According to r²SCAN+D3, SbBr<sub>3</sub> [Pnma] has a highest hole effective mass in any crystal direction of 4.267 m_0, an energy separation between the highest and second-highest valence bands at the VBM k-point of 0.00 eV, a ⟨m*⟩(heavier carrier)/⟨m*⟩(lighter carrier) of 1.77 and a heavier-carrier mean m* of 1.90 m_0. At the r²SCAN level, SnI2 [P-3m1] shows a highest hole effective mass in any crystal direction of 1.01 m_0, an energy separation between the highest and second-highest valence bands at the VBM k-point of 1.42 eV, a minimum energy separation to the next conduction band for states near the CBM of 0.64 eV, a closest approach in energy of the top valence band to the next lower band around the VBM of 1.30 eV and an electron effective mass averaged in the layer plane from r2SCAN of 0.27 m_0. According to GGA-PBE, LiGa<sub>2</sub>SbO<sub>6</sub> [R3] has a highest hole effective mass in any crystal direction of 3.20 m_0, a density of states effective mass of holes m<sub>dh</sub> of 9.15 m_0, an energy separation between the highest and second-highest valence bands at the VBM k-point of 0.27 eV and a closest approach in energy of the top valence band to the next lower band around the VBM of 0.01 eV. According to r²SCAN, Ba2BiSbO6 [R-3] has a highest hole effective mass in any crystal direction of 0.82 m_0, an energy separation between the highest and second-highest valence bands at the VBM k-point of 1.17 eV, a minimum energy separation to the next conduction band for states near the CBM of 2.29 eV, a closest approach in energy of the top valence band to the next lower band around the VBM of 1.07 eV, a splitting between the spin-up and spin-down conduction band minima of 0.00 eV and an absolute VBM offset between spin channels of 0.00 eV.